Calculated properties

Task: estimate the DFT-r2SCAN result for Cu6 Ti1 Zn1 (C2/m).
Answer: titanium 3d density of states at the Fermi energy per eV per titanium atom 1.10, copper 3d density of states at the Fermi energy per eV per copper atom 0.087 and zinc 3d density of states at the Fermi energy per eV per zinc atom 0.007

Task: estimate the DFT-r2SCAN result for Ni2 Pt1 Zr1 (P4/mmm).
Answer: zirconium 4d density of states at the Fermi energy per eV per zirconium atom 0.22, nickel 3d density of states at the Fermi energy per eV per nickel atom 0.26 and platinum 5d density of states at the Fermi energy per eV per platinum atom 0.028

Task: estimate the DFT-r2SCAN result for Nb1 Zr1 (Pmmn).
Answer: zirconium 4d density of states at the Fermi energy per eV per zirconium atom 1.12 and niobium 4d density of states at the Fermi energy per eV per niobium atom 1.16

Q: What does DFT-r2SCAN give for Ag1 Au6 Mg5 (Immm)?
A: The silver 4d density of states at the Fermi energy per eV per silver atom is 0.037 and the gold 5d density of states at the Fermi energy per eV per gold atom is 0.046.

Q: What does r2SCAN+rVV10 give for Au3SnBi3 (R-3)?
A: The gold 5d density of states at the Fermi energy per eV per gold atom is 0.098, the tin 5s density of states at the Fermi energy per eV per tin atom is 0.084, the tin 5p density of states at the Fermi energy per eV per tin atom is 0.53, the bismuth 6s density of states at the Fermi energy per eV per bismuth atom is 0.024 and the bismuth 6p density of states at the Fermi energy per eV per bismuth atom is 0.52.

Task: estimate the DFT-r2SCAN result for EuTiV2O8 (C2).
Answer: europium 5d density of states at the Fermi energy per eV per europium atom 0.018, europium 4f density of states at the Fermi energy per eV per europium atom 4.43, titanium 3d density of states at the Fermi energy per eV per titanium atom 0.72, vanadium 3d density of states at the Fermi energy per eV per vanadium atom 0.35 and oxygen 2p density of states at the Fermi energy per eV per oxygen atom 0.033

Task: estimate the DFT-r2SCAN result for Al4 Ca3 Pd4 (Immm).
Answer: calcium 3d density of states at the Fermi energy per eV per calcium atom 0.29, palladium 4d density of states at the Fermi energy per eV per palladium atom 0.16 and aluminum 3p density of states at the Fermi energy per eV per aluminum atom 0.53

Q: What does DFT-r2SCAN give for Ce1 Pb1 Rh1 (P-62m)?
A: The cerium 5d density of states at the Fermi energy per eV per cerium atom is 0.48, the cerium 4f density of states at the Fermi energy per eV per cerium atom is 3.42, the rhodium 4d density of states at the Fermi energy per eV per rhodium atom is 0.36, the lead 6s density of states at the Fermi energy per eV per lead atom is 0.017 and the lead 6p density of states at the Fermi energy per eV per lead atom is 0.51.